Computed values

TASK predicts that a (V_N + 2H) defect near the interface of Si$_3$N$_4$ on the polar surfaces of Al$_{0.25}$Ga$_{0.75}$N (1.2 Å into amorphous Si$_3$N$_4$ from interface 1 (metal-polar Al$_{0.25}$Ga$_{0.75}$N(0001)/Si$_3$N$_4$)) (remark: one site in one model; shallow levels aren't counted; the defect moves or rebonds away from this site) has a stable defect charge at E$_F$ − E$_V$ = 0, with E$_V$ that of Al$_{0.25}$Ga$_{0.75}$N of 3 e and a charge state with the lowest formation energy for E$_F$ at the CBM of Al$_{0.25}$Ga$_{0.75}$N of -1 e.
HISS predicts that Ga on Al's site near the interface of Al2O3 on Al0.25Ga0.75N(0001) (4.8 Å into the amorphous Al2O3 from interface 1, the Ga face, (0001), of Al0.25Ga0.75N against Al2O3, at a site bonded to 4 O) (remark: one site in one model; shallow levels aren't counted) has a stable defect charge at E$_F$ − E$_V$ = 0, with E$_V$ that of Al$_{0.25}$Ga$_{0.75}$N of 0.00 e and a charge state with the lowest formation energy for E$_F$ at the CBM of Al$_{0.25}$Ga$_{0.75}$N of -2 e.
DFT (r2SCAN) predicts that S substituted for the threefold-coordinated N of a dangling bond backed by three Ga, near the interface of SiO$_2$ with the polar faces of Al$_{0.25}$Ga$_{0.75}$N (d = 1.1 Å into Al$_{0.25}$Ga$_{0.75}$N, interface 2: N-polar Al$_{0.25}$Ga$_{0.75}$N(000-1)/SiO$_2$) (remark: one site in one model; shallow levels aren't counted; the carrier is trapped on other atoms nearby) has a stable defect charge at E$_F$ − E$_V$ = 0, with E$_V$ that of Al$_{0.25}$Ga$_{0.75}$N of 1 e and a charge state with the lowest formation energy for E$_F$ at the CBM of Al$_{0.25}$Ga$_{0.75}$N of 0.00 e.